With DD-RSH-CAM, we obtain for Bi incorporated on the In sublattice (Bi_In) in InN (indium nitride) (remark: this charge state isn't settled) a distance from the Bi atom to its nearest neighbour, N (charge +2) of 2.12 Å and a displacement of the Bi atom from the lattice site (charge +2) of 0.01 Å.